Simulation summary

## OH group replacing one Se atom in a suspended 1T-HfSe₂ monolayer
HSE06 results
remark: a shallow level, mostly set by the cell's size; depends on the cell's size; one charge is never the lowest in HSE06 (negative U); such values missed their lab check
transition level above valence band (+1/0): 1.15 eV
transition level below conduction band (+1/0): 0.21 eV
transition level relative to the vacuum level (+1/0): -4.98 eV

## free-standing 2H-WSe₂ monolayer with Sn at the Se site
r²SCAN+rVV10+SOC results
remark: such values missed their lab check
transition level above valence band (-1/-2): 1.78 eV
transition level below conduction band (-1/-2): -0.37 eV
transition level relative to the vacuum level (-1/-2): -3.31 eV

## free-standing 2H-WS₂ monolayer with C at the S site
rev-vdW-DF2 results
remark: such values missed their lab check
transition level above valence band (0/-1): 1.25 eV
transition level below conduction band (0/-1): 0.62 eV
transition level relative to the vacuum level (0/-1): -4.68 eV

## rutile SnO₂ (P4₂/mnm, #136), V_O–Al_Sn complex, in its lowest form at each charge
HSEsol results
remark: its two charges lie on unlike sites or axes; one charge would lose its carrier to a band; not checked against measurements
transition level above valence band (+2/+1): -0.01 eV
pressure coefficient of the transition level's height above the valence band (+2/+1): -8 meV/GPa
pressure coefficient of the transition level's depth below the conduction band (+2/+1): 61 meV/GPa

## an adatom of O on free-standing monolayer h-BN
rev-vdW-DF2 results
remark: such values missed their lab check
transition level above valence band (+1/0): -1.83 eV
transition level relative to the vacuum level (+1/0): -7.80 eV
transition level above valence band (0/-1): 2.49 eV
transition level relative to the vacuum level (0/-1): -3.48 eV
transition level above valence band (-1/-2): 5.23 eV
transition level relative to the vacuum level (-1/-2): -0.74 eV

## cubic ZnSe, Cᵢ center
HSE06 results
remark: a lower state may be missing; the host's gap may be too narrow; this method missed its lab check
transition level above valence band (+2/+1): 0.46 eV
transition level below conduction band (+2/+1): 1.96 eV
transition level above valence band (+1/0): 0.98 eV
transition level below conduction band (+1/0): 1.44 eV
transition level above valence band (0/-1): 1.93 eV
transition level below conduction band (0/-1): 0.49 eV

## wurtzite AlN (P6₃mc, #186), Ti_Al–C_N complex, in its lowest form at each charge
HSE06 results
remark: its two charges lie on unlike sites or axes; not checked against measurements
transition level above valence band (0/-1): 4.69 eV
pressure coefficient of the transition level's height above the valence band (0/-1): 19 meV/GPa
pressure coefficient of the transition level's depth below the conduction band (0/-1): 25 meV/GPa

## 4H-SiC (P63mc), Cl on C's site next to a vacancy of C, in its lowest form at each charge
HSE06 results
remark: its two charges lie on unlike sites or axes; not checked against measurements
transition level above valence band (+3/+2): 1.05 eV
pressure coefficient of the transition level's height above the valence band (+3/+2): -7 meV/GPa
pressure coefficient of the transition level's depth below the conduction band (+3/+2): 9 meV/GPa

## Sb adatom defect in free-standing monolayer GaS
r²SCAN+rVV10+SOC results
remark: such values missed their lab check
transition level above valence band (0/-1): 2.85 eV
transition level below conduction band (0/-1): -0.05 eV
transition level relative to the vacuum level (0/-1): -3.64 eV

## wurtzite BeO, Mo_Be center
HSE06 results
remark: less sure for a partly filled d or f shell; the host's gap may be too narrow
transition level above valence band (0/-1): 6.81 eV
transition level below conduction band (0/-1): 2.75 eV
transition level above valence band (-1/-2): 8.24 eV
transition level below conduction band (-1/-2): 1.33 eV
transition level above valence band (-2/-3): 8.48 eV
transition level below conduction band (-2/-3): 1.09 eV

## monoclinic As₂Se₃, Mg_As center, on the 4e site with 3 Se neighbours at a mean 2.42 Å
DD-RSH-CAM results
remark: this method missed its lab check
transition level above valence band (+1/-1): 0.74 eV
transition level below conduction band (+1/-1): 1.44 eV

## Cu_ad on free-standing ML 2H-MoS₂
dielectric-dependent range-separated hybrid r²SCAN results
remark: depends on the cell's size; such values missed their lab check
transition level above valence band (0/-1): 2.87 eV
transition level below conduction band (0/-1): -0.12 eV
transition level relative to the vacuum level (0/-1): -3.79 eV

## β-Si₃N₄ (P6₃/m, #176), P_Si center, net spin 0 μB at charge -1 and 1 μB at charge -2
HSE06 results
remark: it has rearranged away from the named sites; one charge is never the lowest (negative U)
transition level above valence band (-1/-2): 5.27 eV
transition level below conduction band (-1/-2): 0.50 eV

## Ag_Sn point defect in suspended monolayer SnO
r²SCAN+rVV10+SOC results
remark: such values missed their lab check
transition level above valence band (+1/0): 0.00 eV
transition level below conduction band (+1/0): 3.40 eV
transition level relative to the vacuum level (+1/0): -5.86 eV
transition level above valence band (0/-1): 0.73 eV
transition level below conduction band (0/-1): 2.68 eV
transition level relative to the vacuum level (0/-1): -5.13 eV

## F at the Se site of monolayer PdSe₂ in the pentagonal phase (free-standing)
dielectric-dependent range-separated hybrid r²SCAN results
remark: such values missed their lab check
transition level above valence band (0/-1): 2.00 eV
transition level below conduction band (0/-1): 0.80 eV
transition level relative to the vacuum level (0/-1): -4.29 eV

## B₄C (Cm, #8), Oᵢ center
DD-RSH-CAM results
remark: a lower state may be missing; a charge may not be stable; this method missed its lab check
transition level above valence band (0/-2): 4.00 eV
transition level below conduction band (0/-2): 0.02 eV